{"formula": "defect chalcopyrite CoGa2S4", "case": "spins up-up-down", "xc": "DFT-PBEsol", "net moment [μB per atom]": 0.14}
{"formula": "Ag3InGa2Se6", "sg": "C2/m", "xc": "DFT-r2SCAN", "lattice constant a [Å]": 6.649, "lattice constant b [Å]": 11.55, "lattice constant c [Å]": 6.961, "density [g/cm³]": 6.905, "mean distance to the nearest neighbour [Å]": 2.685, "β of the conventional cell [°]": 108.9}